First-principles data

With LAK with a full core hole on r²SCAN geometries, we obtain for an O atom (neighbours Ga at 1.85 Å (which has 4 O), Ga at 1.89 Å (4 O), Zn at 1.91 Å (3 O)) in amorphous InGaZnO4 of low density (4.75 g/cm³) (defect-free, quenched sample 2, 1 eV broadening, energy scale calibrated to ZnO's measured peak) (remark: such values missed their lab check; a learned potential made the glass) an onset of the O K-edge absorption (where the cross-section reaches 0.25 Mb) of 532.75 eV, a centroid of the O K-edge absorption (over 528 to 548 eV) of 538.30 eV, a peak energy of the O K-edge absorption (1st of 2 peaks) of 534.2 eV and a peak energy of the O K-edge absorption (2nd of 2 peaks) of 540.9 eV.